First-principles data

1. amorphous hydrogenated carbon (a-C:H) containing 36 at.% hydrogen (C96H54 model), reaction C=C + HBr → C(Br)-CH of one molecule with one C=C bond, at one 1.32 Å bond picked as typical, with the attacked C bonded to 3 C, and the double bond's other C to 3 C at angles of 116° and 126° to the bond, at the transition state: r2SCAN+rVV10 (remark: the glass is a bond-switching model) distance from the attacked C to the double bond's other C 1.51 Å, distance between the attacked C and the Br of the molecule 2.19 angstrom, Br(molecule)–H(transferred) distance 2.18 angstrom, distance from the double bond's other C to the transferred H 1.07 Å